Crystal, System, Theory, Remark, Result
the reaction Al(CH3)3I* → Al(CH3)3* + I* on Mo(111), -, r2SCAN+rVV10//rev-vdW-DF2, this method puts whole depositions too far uphill, "energy change of the surface reaction, each species adsorbed on its own -2.41 eV"
"AlN(10-10), with one NH2 on each top Al and one H on each top N", "etch step *NH + HBr(g) → Br (held as an anion, near the surface but with no covalent bond to it) + *NH-H (HBr splitting its H-Br bond), 0.93 nm² cell", ωB97M-V//r2SCAN+rVV10, not checked against measurements; other bonds change too, ΔE_rxn (separated reactants → product) -1.59 eV